First-principles data

| Crystal | Space group | System | Method | Remark | Fault energy [mJ/m²] |
|---|---|---|---|---|---|
| InP | F-43m | shifted antiphase boundary on (110), after sliding sideways from the ideal structure | PBEsol on r2SCAN geometries | not checked against measurements | 553 |
| Mg | P6₃/mmc | cubic stacking inclusion, four layers thick, on (0001), both faces together | RPBE on r2SCAN geometries | not checked against measurements | 74.0 |